r2SCAN run on amorphous In-Ga-Zn oxide (In:Ga:Zn = 3:2:1), Ga atom (bonded to 4 O; to 5 O without the defect; 3.90 Å from the defect) at an O vacancy holding one H (charge -1; as H on metal; the missing O was bonded to 2 In and 2 Ga; nearest metals Ga at 1.7 Å, Ga at 1.9 Å, In at 2.9 Å, In at 3.4 Å and In at 3.4 Å) (remark: not checked against measurements; a learned potential made the glass; it may ionize in a larger cell; metals trap two of the electrons, and in HSE06 such forms are almost never as stable as charge +1; includes a lasting rearrangement of the glass; without the cell's charged background, about 0.2 eV higher per unit of positive charge; with the core hole its sign may differ) finished: initial-state gallium 1s core-electron binding energy minus its mean value in the film without defects = 0.46 eV, initial-state ΔBE(Ga 1s) vs. the same atom without the defect = 0.55 eV
r2SCAN run on amorphous 1:1:2 indium-gallium-zinc oxide, Ga atom (bonded to 4 O and 1 H; to 4 O without the defect; 1.73 Å from the defect) at interstitial H (charge -1; as H on metal; nearest metals Zn at 1.6 Å, Ga at 1.7 Å, Ga at 3.5 Å, In at 3.5 Å and In at 3.6 Å) (remark: not checked against measurements; a learned potential made the glass; usually not the lowest form at this charge; without the cell's charged background, about 0.2 eV higher per unit of positive charge; with the core hole its sign may differ) finished: initial-state gallium 1s core-electron binding energy minus its mean value in the film without defects = 0.01 eV, initial-state ΔBE(Ga 1s) vs. the same atom without the defect = -0.35 eV
r2SCAN run on amorphous In-Ga-Zn oxide (In:Ga:Zn = 3:1:2), Ga atom (bonded to 4 O; 3.66 Å from the defect) at an O vacancy holding one H (charge +1; as H on metal; the missing O was bonded to 1 In and 2 Zn; nearest metals Zn at 1.9 Å, Zn at 2.0 Å, In at 2.1 Å, In at 3.3 Å and Ga at 3.4 Å) (remark: not checked against measurements; a learned potential made the glass; without the cell's charged background, about 0.2 eV higher per unit of positive charge; with the core hole its sign may differ) finished: initial-state gallium 1s core-electron binding energy minus its mean value in the film without defects = 0.48 eV, initial-state ΔBE(Ga 1s) vs. the same atom without the defect = 0.07 eV
r2SCAN run on amorphous Ga-Zn mixed oxide with a molar Ga-to-Zn ratio of 2:1, Ga atom (bonded to 4 O; 3.21 Å from the defect) at an O vacancy with one H 3.0 Å away (charge -1; as H on metal; the missing O was bonded to 2 Ga and 2 Zn; the metals nearest to the vacant site are Ga at 1.1 Å, Ga at 1.7 Å, Zn at 2.5 Å, Ga at 3.2 Å and Zn at 3.4 Å) (remark: not checked against measurements; a learned potential made the glass; metals trap two of the electrons; includes a lasting rearrangement of the glass; without the cell's charged background, about 0.2 eV higher per unit of positive charge; with the core hole its sign may differ) finished: initial-state gallium 1s core-electron binding energy minus its mean value in the film without defects = -0.16 eV, initial-state ΔBE(Ga 1s) vs. the same atom without the defect = 0.09 eV
r2SCAN run on amorphous Ga-Zn mixed oxide with a molar Ga-to-Zn ratio of 1:2, Ga atom (neighbours O at 1.87, 1.89, 1.95 and 2.12 Å; H at 1.73 Å; nearest metal Zn at 2.69 Å; 1.73 Å from the defect) at an O vacancy holding one H (charge +1; as H on metal; the missing O was bonded to 2 Ga and 1 Zn; nearest metals Zn at 1.9 Å, Ga at 2.0 Å, Ga at 2.4 Å, Zn at 3.2 Å and Ga at 3.3 Å) (remark: not checked against measurements; a learned potential made the glass; without the cell's charged background, about 0.2 eV higher per unit of positive charge; with the core hole its sign may differ) finished: initial-state gallium 1s core-electron binding energy minus its mean value in the film without defects = 0.66 eV, initial-state ΔBE(Ga 1s) vs. the same atom without the defect = 0.46 eV
r2SCAN run on amorphous 3:1:1 indium-gallium-zinc oxide, Ga atom (bonded to 4 O; 2.65 Å from the defect) at interstitial H (charge +1; as a hydroxyl; nearest metals In at 2.6 Å, Ga at 2.7 Å, In at 2.7 Å, In at 2.9 Å and In at 3.0 Å) (remark: not checked against measurements; a learned potential made the glass; without the cell's charged background, about 0.2 eV higher per unit of positive charge; with the core hole its sign may differ) finished: initial-state gallium 1s core-electron binding energy minus its mean value in the film without defects = 0.32 eV, initial-state ΔBE(Ga 1s) vs. the same atom without the defect = 0.29 eV
r2SCAN run on amorphous In-Ga mixed oxide with a molar In-to-Ga ratio of 1:5, Ga atom (bonded to 5 O; to 4 O without the defect; 2.35 Å from the defect) at an O vacancy (charge +2; the missing O was bonded to 3 Ga; nearest metals Ga at 1.6 Å, Ga at 2.4 Å, Ga at 3.1 Å, In at 3.3 Å and Ga at 3.6 Å) (remark: not checked against measurements; a learned potential made the glass; includes a lasting rearrangement of the glass; without the cell's charged background, about 0.2 eV higher per unit of positive charge; with the core hole its sign may differ) finished: initial-state gallium 1s core-electron binding energy minus its mean value in the film without defects = 0.40 eV, initial-state ΔBE(Ga 1s) vs. the same atom without the defect = 0.26 eV
r2SCAN run on amorphous Ga-Zn oxide (Ga:Zn = 1:1), Ga atom (bonded to 4 O; 2.43 Å from the defect) at interstitial H (charge -1; as a hydroxyl; nearest metals Ga at 2.4 Å, Ga at 2.6 Å, Zn at 2.7 Å, Ga at 2.8 Å and Ga at 2.8 Å) (remark: not checked against measurements; a learned potential made the glass; metals trap two of the electrons; without the cell's charged background, about 0.2 eV higher per unit of positive charge; with the core hole its sign may differ) finished: initial-state gallium 1s core-electron binding energy minus its mean value in the film without defects = 0.14 eV, initial-state ΔBE(Ga 1s) vs. the same atom without the defect = 0.22 eV
r2SCAN run on amorphous In-Ga mixed oxide with a molar In-to-Ga ratio of 1:2, Ga atom (bonded to 5 O; 2.64 Å from the defect) at an O vacancy holding two H (charge +2; as one H on metal and a hydroxyl; the missing O was bonded to 3 Ga; nearest metals Ga at 1.8 Å, Ga at 2.3 Å, Ga at 2.7 Å, Ga at 3.0 Å and Ga at 3.0 Å) (remark: not checked against measurements; a learned potential made the glass; without the cell's charged background, about 0.2 eV higher per unit of positive charge; with the core hole its sign may differ) finished: initial-state gallium 1s core-electron binding energy minus its mean value in the film without defects = 0.08 eV, initial-state ΔBE(Ga 1s) vs. the same atom without the defect = 0.35 eV
r2SCAN run on amorphous 5:1:6 indium-gallium-zinc oxide, Ga atom (neighbours O at 1.84, 2.01, 2.04 and 2.07 Å; H at 1.68 Å; nearest metal Zn at 2.80 Å; 1.68 Å from the defect) at an O vacancy holding two H (charge +2; as one H on metal and a hydroxyl; the missing O was bonded to 2 In and 1 Ga; nearest metals Ga at 1.8 Å, In at 2.3 Å, In at 2.4 Å, Zn at 3.4 Å and Zn at 3.7 Å) (remark: not checked against measurements; a learned potential made the glass; without the cell's charged background, about 0.2 eV higher per unit of positive charge; with the core hole its sign may differ) finished: initial-state gallium 1s core-electron binding energy minus its mean value in the film without defects = 0.45 eV, initial-state ΔBE(Ga 1s) vs. the same atom without the defect = 0.23 eV
r2SCAN run on amorphous 2:3:1 indium-gallium-zinc oxide, Ga atom (bonded to 4 O; 2.57 Å from the defect) at interstitial H (charge +1; as a hydroxyl; nearest metals Ga at 2.5 Å, Ga at 2.6 Å, Ga at 2.6 Å, Zn at 2.7 Å and In at 2.8 Å) (remark: not checked against measurements; a learned potential made the glass; without the cell's charged background, about 0.2 eV higher per unit of positive charge; with the core hole its sign may differ) finished: initial-state gallium 1s core-electron binding energy minus its mean value in the film without defects = 0.35 eV, initial-state ΔBE(Ga 1s) vs. the same atom without the defect = 0.32 eV
r2SCAN run on amorphous Ga-Zn mixed oxide with a molar Ga-to-Zn ratio of 1:5, Ga atom (with a share of the trapped electrons; neighbours O at 1.89, 1.91 and 1.92 Å; nearest metal Zn at 2.68 Å; 1.46 Å from the defect) at an O vacancy (charge 0; the missing O was bonded to 1 Ga and 2 Zn; nearest metals Ga at 1.5 Å, Zn at 1.5 Å, Zn at 1.8 Å, Ga at 3.1 Å and Zn at 3.2 Å) (remark: not checked against measurements; a learned potential made the glass; with the core hole its sign may differ) finished: initial-state gallium 1s core-electron binding energy minus its mean value in the film without defects = 0.34 eV, initial-state ΔBE(Ga 1s) vs. the same atom without the defect = 0.46 eV
r2SCAN run on amorphous In-Ga-Zn oxide (In:Ga:Zn = 1:4:1), Ga atom (bonded to 4 O; 3.89 Å from the defect) at interstitial H (charge -1; as a hydroxyl; nearest metals Ga at 2.5 Å, Ga at 2.7 Å, In at 2.7 Å, In at 2.7 Å and Zn at 2.8 Å) (remark: not checked against measurements; a learned potential made the glass; metals trap two of the electrons, and in HSE06 such forms are almost never as stable as charge +1; includes a lasting rearrangement of the glass; without the cell's charged background, about 0.2 eV higher per unit of positive charge; with the core hole its sign may differ) finished: initial-state gallium 1s core-electron binding energy minus its mean value in the film without defects = -0.32 eV, initial-state ΔBE(Ga 1s) vs. the same atom without the defect = -0.01 eV
r2SCAN run on amorphous Ga2O3, Ga atom (bonded to 4 O; 3.96 Å from the defect) at an O vacancy (charge 0; the missing O was bonded to 3 Ga; nearest metals Ga at 1.6 Å, Ga at 1.6 Å, Ga at 2.7 Å, Ga at 3.1 Å and Ga at 3.6 Å) (remark: not checked against measurements; a learned potential made the glass; with the core hole its sign may differ) finished: initial-state gallium 1s core-electron binding energy minus its mean value in the film without defects = -0.20 eV, initial-state ΔBE(Ga 1s) vs. the same atom without the defect = 0.08 eV
r2SCAN run on amorphous 2:1:1 indium-gallium-zinc oxide, Ga atom (bonded to 4 O; 3.32 Å from the defect) at an O vacancy with one H 3.7 Å away (charge -1; as H on metal; the missing O was bonded to 1 In, 1 Ga and 1 Zn; the metals nearest to the vacant site are In at 2.2 Å, In at 2.6 Å, Ga at 3.3 Å, Zn at 3.6 Å and Ga at 3.8 Å) (remark: not checked against measurements; a learned potential made the glass; it may ionize in a larger cell; metals trap two of the electrons, and in HSE06 such forms are almost never as stable as charge +1; includes a lasting rearrangement of the glass; without the cell's charged background, about 0.2 eV higher per unit of positive charge; with the core hole its sign may differ) finished: initial-state gallium 1s core-electron binding energy minus its mean value in the film without defects = -0.16 eV, initial-state ΔBE(Ga 1s) vs. the same atom without the defect = -0.35 eV
r2SCAN run on amorphous 1:2:1 indium-gallium-zinc oxide, Ga atom (bonded to 4 O; 3.89 Å from the defect) at an O vacancy (charge +2; the missing O was bonded to 1 In, 1 Ga and 2 Zn; nearest metals Ga at 2.5 Å, In at 2.6 Å, Zn at 2.6 Å, Zn at 3.4 Å and Ga at 3.5 Å) (remark: not checked against measurements; a learned potential made the glass; without the cell's charged background, about 0.2 eV higher per unit of positive charge; with the core hole its sign may differ) finished: initial-state gallium 1s core-electron binding energy minus its mean value in the film without defects = 0.18 eV, initial-state ΔBE(Ga 1s) vs. the same atom without the defect = 0.26 eV